Calculated properties

delta-AuSn [P63/mmc], +1% uniaxial strain along [0001]; BLYP; density of states within about 0.2 eV of the Fermi energy 0.392 states/eV per atom; ⟨vF⟩ 10.52 10⁵ m/s; E(ε) − E(0) 0.307 meV/atom; stress along the uniaxial loading direction (positive for tension) 0.507 GPa